DFT results

AgCuAl2Te4 (space group I-4)
functional: r²SCAN+rVV10
rms displacement of Te along c at 298 K: 0.112 angstrom
root mean square atomic displacement (Te, ⊥ c, 298 K): 0.110 angstrom

CrN2 (space group P-6m2)
functional: HSE06 with spin–orbit coupling
intrinsic S at room temperature (DOS scattering model): 585 uV/K
intrinsic S at T = 600 K (DOS scattering model): 300 uV/K
intrinsic S at T = 900 K (DOS scattering model): 204 uV/K

Ba2CaBi2 (space group Cmc21)
functional: r²SCAN+rVV10 and r²SCAN
maximum longitudinal piezoelectric modulus e: 0.22 C m⁻²
maximum d_33 over all directions: 16.4 pC/N
highest piezoelectric d constant for shear deformation: 25.1 pC/N
abs(d_h): 4.7 pC/N
maximum longitudinal piezoelectric voltage coefficient: 116 mV m/N
maximum piezoelectric coupling k² for the thickness mode: 1.3 %

Mg6NiO8 (space group Fm-3m)
functional: r²SCAN+U
total (electronic + ionic) dielectric constant: 8

YAl2N3 (space group Cmc2_1), T/K = 300
functional: r2SCAN
50% thermal conductivity accumulation frequency at 100 nm grain size: 117 1/cm
90% thermal conductivity accumulation frequency at 100 nm grain size: 436 1/cm

Np2C3 (space group I-43d), Np 4f core-level photoemission, reference: NpN without moments, in space group 225
functional: r2SCAN
core-level ΔE_b: -1.35 eV
initial-state contribution to the core-level shift: -1.74 eV
final-state contribution to the CLS: 0.39 eV

Na2PdS2 (space group Cmc2_1)
functional: r2SCAN
energy above hull (E_hull): 0.0 meV atom⁻¹
cohesive energy (E_coh): 3.43 eV/atom
volumetric mass density: 3.61 g/cc

orthorhombic FeSi2
functional: r²SCAN with spin–orbit coupling
remark: The undoped crystal's own electrons and holes change the coefficient by 10 μV/K or more up to 10¹⁹ per cm³ at 900 K, and the second set's often at heavier doping and lower temperature too. Those values hang on the gap, and on giving electrons and holes the same relaxation time. HSE06 gives these bands a gap of 1.60 eV
n_i at 600 K: 3.4e+16 cm⁻³
n_i at 900 K: 2e+18 cm⁻³

SrTeSe2 (space group Pmn2_1)
functional: r²SCAN+rVV10 and r²SCAN
highest electromechanical coupling k² in the thickness-shear mode: 5.9 %
maximum effective transverse piezoelectric coefficient e_31,f: 1.15 C m⁻²
largest piezoelectric energy harvesting (PEH) figure of merit: 6.1 GPa

SnGeO4 (space group Cmmm)
functional: r2SCAN
average vibrational frequency of the tin atoms: 223 1/cm
average vibrational frequency of the germanium atoms: 268 1/cm
average vibrational frequency of the oxygen atoms: 495 1/cm

LiAlSiO4·H2O (space group Pna2_1)
functional: r2SCAN
averaged Li self-IFC: 83 N/m
averaged Al self-IFC: 473 N/m
averaged H self-IFC: 279 N/m
averaged Si self-IFC: 771 N/m
averaged O self-IFC: 394 N/m

BaCu2F7 (space group C2/c), at 300 K
functional: r2SCAN
median mean free path of heat carriers: 15 nm
median v_g (heat carriers): 2.3 km s⁻¹
κ-weighted median phonon relaxation time: 5.7 ps

Nd3Ni6Ga2 (space group Im-3m)
functional: r2SCAN
remark: has imaginary modes; without LO-TO splitting
highest phonon wavenumber at q = 0 (without LO–TO splitting): 236 1/cm

B3AsO6 (space group C2)
functional: r2SCAN
maximum longitudinal piezoelectric modulus e: 1.17 C m⁻²
maximum d_33 over all directions: 19.3 pC/N
highest piezoelectric d constant for shear deformation: 42.2 pC/N
abs(d_h): 9.0 pC/N
maximum longitudinal piezoelectric voltage coefficient: 247 mV m/N
maximum piezoelectric coupling k² for the thickness mode: 9.9 %

CaRh2B2 (space group Fddd)
functional: r²SCAN with spin–orbit coupling
remark: The undoped crystal's own electrons and holes change the coefficient by 10 μV/K or more up to 10²¹ per cm³ at 300 K, up to 10²¹ at 600 K and up to 10²¹ at 900 K, and the second set's often at heavier doping and lower temperature too. Those values hang on the overlap, and on giving electrons and holes the same relaxation time. r2SCAN can close a real gap. HSE06 gives these bands no gap
c-axis electrical conductivity per relaxation time σ/τ of the undoped material at room temperature: 65 ×10¹⁸ per Ω m s
c-axis electrical conductivity per relaxation time σ/τ of the undoped material at 600 K: 73 ×10¹⁸ per Ω m s
c-axis electrical conductivity per relaxation time σ/τ of the undoped material at 900 K: 85 ×10¹⁸ per Ω m s

CuZn2AlTe4 (space group I-42m)
functional: r²SCAN+rVV10 and r²SCAN
frequency ω of the strongest infrared-active mode: 308 1/cm
maximum IR mode intensity: 511 km/mol
ΣI_IR: 1308 km/mol
maximum polar LO phonon wavenumber: 320 1/cm